Simulation summary

Q: What does r2SCAN+rVV10 give for SbAs₃O₆ [P2₁2₁2₁, #19]?
A: The net spin moment is 0.00 μ_B/atom.

Task: estimate the r²SCAN result for KBa₇Sr₇Gd(O₂)₁₆ [P1, #1].
Answer: shear modulus G 32 GPa and Young's modulus 85 GPa

Task: estimate the r2SCAN+rVV10 result for KY₃O₄F₂ [P-3m1, #164].
Answer: shear modulus G 31 GPa and Young's modulus 84 GPa

Q: What does r2SCAN+rVV10 give for WMoO₆ [P2₁/m, #11]?
A: The energy above the lowest-energy combination of other phases is 49 meV atom⁻¹.

Q: What does r²SCAN give for interstitial He in ScHf2Ti6N11 [P-1]?
A: The He binding energy (one added atom) is -0.92 eV, the effective volume of one added helium atom is 2.2 Å³ and the change in total magnetization of the cell upon insertion of one He atom is 0.00 μ_B.

Task: estimate the r2SCAN+rVV10 result for RbLa₂O₂ [I4/mmm, #139].
Answer: calculated density 3.61 g/cm3, energy above the lowest-energy combination of other phases 119 meV atom⁻¹, atomization energy per atom 5.38 eV atom⁻¹ and Fermi-level density of states 0.30 per eV per atom

Q: What does r2SCAN's harmonic phonons give for chalcopyrite silver aluminium sulfide?
A: The zero-point renormalization of the band gap at fixed lattice parameters (r2SCAN phonons) is -135 meV and the ΔEg(300 K) at fixed lattice parameters with r2SCAN phonons is -221 meV.

Task: estimate the the study of adsorption in HSE06+D4 (starting from r2SCAN's structures) result for the (13-1) face of Ba₄Sr₂C₉ [C2/m, #12].
Answer: energy of adsorption of oxygen from D4-corrected HSE06 -0.65 eV, energy of adsorption of sulfur from D4-corrected HSE06 -1.99 eV and ΔE_O* − ΔE_S* at the HSE06-D4 level 1.34 eV

Task: estimate the r2SCAN+D4 result for SiTeS [P-1, #2].
Answer: formation energy per atom -0.39 eV atom⁻¹

Measurements on BaTiO3 (Pm-3m) find a band gap of 3.41 eV (thermal gap from high-temperature equilibrium conductivity (above 600 C), conductivity minimum vs PO2) and a density of 6 g/cm³ (cubic perovskite).
Task: estimate the HSE result for cubic BTO.
Answer: calculated smallest direct band-gap energy Eg,dir 3.33 eV, calculated band gap in the presence of spin-orbit coupling 3.24 eV, calculated density 6.16 g/cm3 and energy above the lowest-energy combination of other phases 12 meV atom⁻¹

Q: What does r2SCAN+rVV10 give for the (0001) surface of LiPtBi [P63/mmc] (another cut)?
A: The electron work function is 3.56 eV.

Task: estimate the r²SCAN result for TiV₂N₃ [P-3m1, #164].
Answer: average volume per atom 9.2 Å³ per atom

Q: What does HSE give for Hf₅O₉S [P-1, #2]?
A: The calculated band-gap energy is 2.47 eV.

Q: What does r²SCAN give for IrOs₂O₆ [Pnnm, #58]?
A: The shear modulus G is 109 GPa and the Young's modulus is 290 GPa.

Q: What does r2SCAN+rVV10 give for Mg₃Rh₂Cu₂CdSb₄ [P-4m2, #115]?
A: The formation energy per atom is -0.38 eV atom⁻¹.

Task: estimate the r2SCAN+rVV10 result for PbZn₃₁Te₃₂ [Pm, #6].
Answer: net spin moment 0.00 μ_B/atom

Task: estimate the r²SCAN result for Pb₃Sb₃O₁₁ [Pn-3, #201].
Answer: shear modulus G 64 GPa and Young's modulus 164 GPa

Q: What does r²SCAN give for Ac4Be3O9 [P212121]?
A: The shear modulus G is 31 GPa and the Young's modulus is 81 GPa.

Task: estimate the r²SCAN result for Zn₇Ge(SH)₈Cl₈ [P1, #1].
Answer: bulk modulus B0 11 GPa

Q: What does r2SCAN+U give for BeCo₂₃O₂₄ [Cm, #8]?
A: The net spin moment is 0.06 μ_B/atom.

Q: What does r²SCAN give for MnGaAl₂ [I4/mmm, #139]?
A: The formation energy per atom is -0.18 eV atom⁻¹.

Q: What does HSE give for tetraarsenic triselenide [Pnma, #62]?
A: The calculated smallest direct band-gap energy Eg,dir is 2.03 eV and the calculated band gap in the presence of spin-orbit coupling is 2.03 eV.

Task: estimate the r²SCAN result for a neutral Mg vacancy in Mg2AgIn [P4/mmm].
Answer: change in total supercell magnetisation on introducing a vacancy 0.00 μ_B

Task: estimate the r2SCAN+U result for the (31-1) surface of Hf2TiO6 [C2/c].
Answer: ionization energy 7.16 eV

Task: estimate the r²SCAN result for SrMg2F6 [P-31m].
Answer: calculated band-gap energy 7.99 eV

Q: What does r²SCAN give for Fe₂GaB [P-6m2, #187]?
A: The formation energy per atom is 0.04 eV atom⁻¹.

Task: estimate the r²SCAN result for the (100) face of AgScBr₄ [Cmmm, #65].
Answer: surface energy per unit area 0.06 J/m²

Task: estimate the r²SCAN result for the (3-1-24) surface of Mg3Ti4Co4Cu3Sb7 [R3] (no spin) (remark: may be polar).
Answer: surface energy per unit area 1.43 J/m²

Task: estimate the r²SCAN result for LaNb₂Al₄ [I4/mmm, #139].
Answer: average volume per atom 19.4 Å³ per atom

Task: estimate the r2SCAN+rVV10 result for HgBe₇Te₈ [F-43m, #216].
Answer: average volume per atom 24.0 Å³ per atom

Q: What does HSE give for BaBi2Te2O12 [P-3]?
A: The calculated smallest direct band-gap energy Eg,dir is 2.96 eV.

Task: estimate the r2SCAN+U result for Ni₈CrGe₇Te₈O₄₈ [P1, #1].
Answer: calculated density 6.17 g/cm3 and energy above the lowest-energy combination of other phases 36 meV atom⁻¹